crystal, symmetry, case, method, remark, result
Ca2HfZrO6, No. 14, -, r²SCAN, -, Raman shift Δν̃ of the most intense peak 440 cm-1; percentage of the total Raman spectral area in the strongest line 16; differential Raman cross section per unit volume of the strongest line 36 ×10⁻⁹ per cm per sr; total Raman scattering efficiency S 230 ×10⁻⁹ per cm per sr; average high-frequency dielectric constant ε_∞ 4.17
holmium oxychloride, No. 129, hole transport, HSE, -, thermoelectric power (TEP) at 600 K with doping of 1e+18 per cubic centimetre 788 μV K⁻¹; thermoelectric power (TEP) at 600 K with doping of 1e+19 per cubic centimetre 590 μV K⁻¹; thermoelectric power (TEP) at 600 K with doping of 1e+20 per cubic centimetre 394 μV K⁻¹; thermoelectric power (TEP) at 600 K with doping of 1e+21 per cubic centimetre 212 μV K⁻¹
Co2O(PO4), C2/c, -, r2SCAN+U, -, square root of the per-axis mean-square displacement (MSD) of Co at 298 K 0.071 Å; square root of the per-axis mean-square displacement (MSD) of P at 298 K 0.059 Å; square root of the per-axis mean-square displacement (MSD) of O at 298 K 0.084 Å
KYO2, R-3m, at 300 K, r²SCAN, -, "median heat-carrier speed in the most thermally conductive direction 2.6 km/s; median τ_ph (heat carriers, highest-κ direction) 5.4 ps"
AgHg2InTe4, No. 121, -, r2SCAN + SOC, "The undoped crystal's own electrons and holes change the coefficient by 10 μV/K or more up to 10¹⁹ per cm³ at 300 K, up to 10¹⁹ at 600 K and up to 10²⁰ at 900 K, and the second set's often at heavier doping and lower temperature too. Those values, of which some even have their sign reversed, hang on the gap, and on giving electrons and holes the same relaxation time. r2SCAN usually makes a gap too narrow. HSE06 gives these bands a gap of 0.25 eV", n_i(300 K) 6.7e+17 cm^-3; n_i(600 K) 2.8e+18 cm^-3; n_i(900 K) 6.9e+18 cm^-3
CuSbF7, No. 74, -, r²SCAN, -, volume 15.7 Å³/atom
ZnSiAsP, No. 9, -, r²SCAN, signs depend on the cell's orientation, ionic contribution to the Pockels coefficient r23 0.23 pm/V; ionic contribution to the Pockels coefficient r13 -0.23 pm/V; ionic contribution to the Pockels coefficient r42 0.24 pm/V; ionic contribution to the Pockels coefficient r51 -0.24 pm/V; ionic contribution to the Pockels coefficient r11 0.03 pm/V; ionic contribution to the Pockels coefficient r21 0.10 pm/V
LaOSe, No. 64, -, HSE06 + SOC, -, ratio of electrical conductivity to relaxation time at 900 K without doping 0.0057 ×10¹⁸ per Ω m s
GeAsSe, No. 12, hole transport, r2SCAN + SOC, "The undoped crystal's own electrons and holes change the coefficient by 10 μV/K or more up to 10¹⁸ per cm³ at 600 K and up to 10¹⁹ at 900 K, and the second set's often at heavier doping and lower temperature too. Those values, of which some even have their sign reversed, hang on the gap, and on giving electrons and holes the same relaxation time. r2SCAN usually makes a gap too narrow. HSE06 gives these bands a gap of 1.06 eV", (PF/τ)_max (300 K) 13 ×10¹⁰ W/(m K² s); (PF/τ)_max (600 K) 33 ×10¹⁰ W/(m K² s); (PF/τ)_max (900 K) 49 ×10¹⁰ W/(m K² s)
La3InS6, P21212, -, r²SCAN, -, C11 114 GPa; C12 50.9 GPa; C13 47.1 GPa; C22 109 GPa; C23 37.0 GPa; C33 110 GPa
LiAuF6, R-3, electrons, r2SCAN + SOC, "The electrons are so heavy that they may hop rather than move in bands, which the calculation assumes", thermoelectric power (TEP) at 600 K with doping of 1e+18 per cubic centimetre -890 μV K⁻¹; thermoelectric power (TEP) at 600 K with doping of 1e+19 per cubic centimetre -691 μV K⁻¹; thermoelectric power (TEP) at 600 K with doping of 1e+20 per cubic centimetre -493 μV K⁻¹; thermoelectric power (TEP) at 600 K with doping of 1e+21 per cubic centimetre -293 μV K⁻¹
SrPtGe, P213, -, r2SCAN + SOC, "The undoped crystal's own electrons and holes change the coefficient by 10 μV/K or more up to 10²¹ per cm³ at 300 K, up to 10²¹ at 600 K and up to 10²¹ at 900 K, and the second set's often at heavier doping and lower temperature too. Those values hang on the overlap, and on giving electrons and holes the same relaxation time. HSE06 gives these bands no gap", Seebeck coefficient at zero doping and T = 300 K 7 μV K⁻¹; Seebeck coefficient at zero doping and T = 600 K 14 μV K⁻¹; Seebeck coefficient at zero doping and T = 900 K 21 μV K⁻¹
Ba4OS3, No. 25, -, HSE, -, ε_∞ 4.16; RI 2.04; Δn 0.005; below-bandgap Fresnel reflectance 0.117; optical polarizability 29.5 Å³ per formula unit
BeCdSi2As4, I-4, -, r²SCAN, without LO-TO splitting, highest optical phonon frequency at Γ 472 cm-1
LaEr3S6, No. 11, -, r²SCAN, -, vibrational Helmholtz free energy at 50 K 34 meV atom⁻¹; vibrational Helmholtz free energy at 100 K 30 meV atom⁻¹; vibrational Helmholtz free energy at 200 K 12 meV atom⁻¹; vibrational Helmholtz free energy at 298 K -17 meV atom⁻¹; vibrational Helmholtz free energy at 600 K -146 meV atom⁻¹; vibrational Helmholtz free energy at 1000 K -377 meV atom⁻¹
NiFe2(PO4)2, P21/c, -, r2SCAN+U, without LO-TO splitting, highest optical phonon frequency at Γ 1132 cm-1
Be3Al2Si6O18 beryl, -, -, r²SCAN, -, shortest Si–O distance 1.60 Å; shortest Be–O distance 1.65 Å; shortest Al–O distance 1.91 Å
PbGaO(BO3), No. 62, -, r²SCAN, -, highest polar LO phonon frequency 1341 cm-1
scandium selenite, No. 176, -, r²SCAN, -, highest polar LO phonon frequency 945 cm-1
marcasite-type sodium superoxide, -, -, r²SCAN, "may be too low, without LO-TO splitting", highest phonon frequency ω_max 1233 cm-1
Mg2Ga2SeS4, P-3m1, -, r2SCAN and r2SCAN+rVV10, -, static relative permittivity 9.7
Rb2SnO2, P212121, -, r²SCAN, signs depend on the cell's orientation, ionic contribution to the Pockels coefficient r63 -0.06 pm/V; ionic contribution to the Pockels coefficient r41 0.94 pm/V; ionic contribution to the Pockels coefficient r52 0.55 pm/V
ordered In0.5Al0.5P, No. 122, for T = 600 K, r²SCAN, -, a-axis lattice thermal conductivity 12 W m⁻¹ K⁻¹; lattice thermal conductivity κ_l in the b direction 12 W m⁻¹ K⁻¹; c-axis phonon thermal conductivity k_ph 12 W m⁻¹ K⁻¹
ordered Hg0.5Zn0.5O, No. 166, -, r²SCAN, without LO-TO splitting, highest optical phonon frequency at Γ 659 cm-1